Calculated properties

formula, symmetry, case, experiment, theory, result
AlAs, -, -, "cohesive energy 178 kcal/mol, or 3.86 eV per atom", AFQMC on cohesion (with the RPA's size correction), cohesive energy by AFQMC 3.90 eV per atom; share of the cohesive energy that comes from correlation 40.6 %
LuFeB4, Pbam, -, -, r2SCAN meta-GGA, volume 9.1 Å³/atom
GaAlN2, P3m1, -, -, r2SCAN meta-GGA, volume 10.9 Å³/atom
SrBe2N2, I4/mcm, -, -, HSE06 hybrid DFT, theoretical least direct gap 3.18 eV; theoretical band gap with spin-orbit coupling 3.06 eV
ilmenite NaSbO3, -, -, -, diffusion Monte Carlo on cohesion (with LDA's fixed nodes), cohesive energy by diffusion Monte Carlo 4.30 eV per atom
Sc5S7, C2/m, -, -, r2SCAN meta-GGA, shear modulus 47 GPa; Young's modulus 121 GPa
VO, Pmmn, -, "VO (NaCl type, Fm-3m): formation enthalpy -431.79 kJ/mol (298.15 K, combustion calorimetry)", HSE06 hybrid DFT, formation energy -2.48 eV/atom
Sr4Hf3O10, Cmce, -, -, r2SCANh, formation energy -3.40 eV/atom
Ba2LaFe3O9, P4/mmm, (100) surface, -, r2SCAN meta-GGA, surface energy 1.19 J/m2
TlAgTe, Pnma, (101) surface, -, r2SCAN meta-GGA, surface energy 0.27 J/m2
Sr3P14, P21/c, -, -, r2SCAN meta-GGA, net magnetic moment 0.00 μB/atom
Au2GaAlS4, I-4, -, -, derived from DFT (r2SCAN), band gap of the r2SCAN run from which G0W0 starts 0.83 eV